Simulation summary

amorphous multicomponent oxide with In, Ga and Zn cations in a mole ratio of 1:1:2, Zn atom (bonded to 4 O; 2.47 Å from the defect) at interstitial H (charge -1; as a hydroxyl; nearest metals Zn at 2.5 Å, Zn at 2.6 Å, Zn at 2.6 Å, Zn at 2.6 Å and In at 2.7 Å); HSE06 on r2SCAN geometries (remark: such values missed their lab check; a learned potential made the glass; it may ionize in a larger cell; metals trap two of the electrons, and in HSE06 such forms are almost never as stable as charge +1; includes a lasting rearrangement of the glass; the sign means little, as η is near 1); ⁶⁷Zn quadrupolar coupling constant C_Q: 24.4 MHz
amorphous Ga-Zn oxide (Ga:Zn = 1:1), Zn atom (bonded to 5 O at 1.95 to 2.22 Å), defect-free, quenched sample 3; HSE06 on r2SCAN geometries (remark: such values missed their lab check; a learned potential made the glass); ⁶⁷Zn quadrupolar coupling constant C_Q: -15.0 MHz